Task: estimate the rev-vdW-DF2 result for outward F migration at the mixed Mo/Si termination of tetragonal MoSi₂(110) (the most weakly bound atom of an adsorbed layer of 5.6 F atoms/nm² (3 per cell), with the others left on the surface, from its most stable site 2.15 to 4.3 Å deep to that on the surface) (remark: not checked against measurements; run without spin, though it may be magnetic; metastable, as a structure with a displaced host atom lies over 1 eV lower; a lower route may have been missed; the saddle leads to a state with a displaced host atom; not the effective barrier, as the route passes a lower minimum that would trap the atom).
Answer: saddle-point energy relative to the initial site, ZPE not included 0.11 eV

Task: estimate the RPBE on rescaled rev-vdW-DF2 geometries result for O diffusion into the Al-terminated Al₃Ta(110) surface (O coverage 4.3 nm⁻² (3 per cell), least strongly bound atom, lowest-energy subsurface site at depth ≤ 2.15 Å → lowest-energy site at depth 2.15–5 Å, others stay on the surface) (remark: not checked against measurements; not the effective barrier, as the route passes a lower minimum that would trap the atom).
Answer: saddle-point energy relative to the initial site, ZPE not included 1.07 eV

Task: estimate the RPBE on rescaled rev-vdW-DF2 geometries result for inward diffusion of H at the Pt(111) surface (2.1 H atoms/nm², from its most stable site up to 2.15 Å deep to that 2.15 to 4.3 Å deep) (remark: not checked against measurements; not the effective barrier, as the route passes a lower minimum that would trap the atom).
Answer: saddle-point energy relative to the initial site, ZPE not included 0.32 eV

Task: estimate the BEEF-vdW on rescaled rev-vdW-DF2 geometries result for near-surface outward diffusion of atomic O in the Si-terminated Mo₃Si(110) slab (least strongly bound atom of the O adlayer (10.3 nm⁻², 7 per cell), from its lowest-energy site within 2.15 Å below the surface to its lowest-energy adsorption site, other adatoms remaining on the surface) (remark: not checked against measurements; metastable, as a structure with another adatom moved lies over 1 eV lower; not the effective barrier, as the route passes a lower minimum that would trap the atom).
Answer: saddle-point energy relative to the initial site, ZPE not included 0.00 eV